Computed values

HfZrO4 in Pc, C on O's site next to interstitial H, polar orthorhombic phase, Hf and Zr in alternate (001) planes, charge +1, at a 3-fold site of O, C1 symmetry, local vibrational mode: the highest of 4, mainly a stretch of C-H | r2SCAN (remark: the structure may be metastable in r2SCAN) | harmonic frequency shift on replacing the defect's hydrogen with deuterium: -817.1 cm^-1 | harmonic isotopic frequency ratio ω_H/ω$_{D}$ (D substituted for the H atom of the defect): 1.366 | harmonic isotopic shift Δν relative to ¹²C on ¹³C labeling of the defect's C atom: -8.2 cm^-1
monoclinic HfO$_{2}$, complex formed by Hf-site Zr and O-site C, charge +4, at a 3-fold site of O, C1 symmetry, local vibrational mode: the highest of 3, mainly a stretch of O-C | r2SCAN (remark: its lab check passed, but had no case like this) | harmonic isotopic shift Δν relative to ¹²C on ¹³C labeling of the defect's C atom: -30.7 cm^-1 | ¹⁶O → ¹⁸O isotope shift of the harmonic frequency for an O atom 1.30 Å from the defect C atom: -22.4 cm^-1
beta-Si$_{3}$N$_{4}$, complex formed by O at an interstitial site and N-site C, charge +2, C1 symmetry, local vibrational mode: the highest of 2, shared by the defect's O and C | r2SCAN | harmonic isotopic shift Δν relative to ¹²C on ¹³C labeling of the defect's C atom: -29.7 cm^-1 | harmonic ¹⁶O → ¹⁸O isotope shift for the defect O atom: -17.1 cm^-1
alpha-quartz SiO2 in P3221, Al on Si's site next to C on O's site, charge +1, C1 symmetry, local vibrational mode: the only one, mainly a stretch of O-C | r2SCAN (remark: its lab check passed, but had no case like this) | harmonic isotopic shift Δν relative to ¹²C on ¹³C labeling of the defect's C atom: -32.9 cm^-1 | ¹⁶O → ¹⁸O isotope shift of the harmonic frequency for an O atom 1.29 Å from the defect C atom: -31.3 cm^-1
4H-SiC in P63mc, C on Si's site next to Si on C's site, 4H polytype, charge 0, Cs symmetry, local vibrational mode: the 3rd highest of 4, in a phonon gap | r2SCAN (remark: its lab check passed, but had no case like this) | harmonic isotopic shift Δν relative to ¹²C on ¹³C labeling of the defect's C atom: -3.1 cm^-1
GaN, Ga-site P, charge +2, C3v symmetry, local vibrational mode: the 2nd highest of 5, mainly a stretch of N-P, degenerate | r2SCAN | ν$_{harm}$(¹⁵N) − ν$_{harm}$(¹⁴N) for substitution of one N at a distance of 1.70 Å from the defect P: -15.2 cm^-1
Si, complex formed by H at an interstitial site and a substitutional Te atom, charge +1, C3v symmetry, local vibrational mode: the 2nd highest of 2, a bend or wag of H across its bond to Si, 2-fold degenerate | r2SCAN | harmonic frequency shift on replacing the defect's hydrogen with deuterium: -227.0 cm^-1 | harmonic isotopic frequency ratio ω_H/ω$_{D}$ (D substituted for the H atom of the defect): 1.397
bixbyite In2O3 in Ia-3, N on O's site next to a vacancy of In, charge +2, C1 symmetry, local vibrational mode: the 2nd highest of 3 found about its light atoms, an asymmetric O-N-O stretch | r2SCAN (remark: its lab check passed, but had no case like this; the defect has a further local mode, which wasn't calculated) | harmonic ¹⁴N → ¹⁵N isotope shift for the defect N atom: -26.0 cm^-1 | ¹⁶O → ¹⁸O isotope shift of the harmonic frequency for an O atom 1.27 Å from the defect N atom: -19.2 cm^-1
alpha-Al2O3 in R-3c, Si on Al's site next to interstitial H, charge 0, C1 symmetry, local vibrational mode: the 2nd highest of 3, a bend or wag of H across its bond to Si | r2SCAN (remark: the structure may be metastable in r2SCAN) | isotopic shift Δν in the harmonic approximation (³⁰Si relative to ²⁸Si at the Si atom of the defect): -1.1 cm^-1
ZnGaInO$_{4}$ in P2/m, complex formed by Ga-site Si and Ga-site Al, Ga and Zn ordered in rows, charge +1, C1 but nearly Cs symmetry, local vibrational mode: the 2nd highest of 6 | r2SCAN (remark: its lab check passed, but had no case like this) | isotopic shift Δν in the harmonic approximation (³⁰Si relative to ²⁸Si at the Si atom of the defect): -12.4 cm^-1
anatase TiO$_{2}$, complex formed by H at an interstitial site and O-site N, charge 0, Cs symmetry, local vibrational mode: the 2nd highest of 2, a bend or wag of H across its bond to N | r2SCAN (remark: may lie within the host's longitudinal optical band) | harmonic ¹⁴N → ¹⁵N isotope shift for the defect N atom: -2.5 cm^-1
beta-Ga$_{2}$O$_{3}$ in C2/m, complex formed by H at an interstitial site and Ga-site In, charge +1, at a 6-fold site of Ga, C1 symmetry, local vibrational mode: the 3rd highest of 3, a bend or wag of H across its bond to O | r2SCAN (remark: may lie within the host's longitudinal optical band) | ¹⁶O → ¹⁸O isotope shift of the harmonic frequency for an O atom 1.00 Å from the defect H atom: -5.0 cm^-1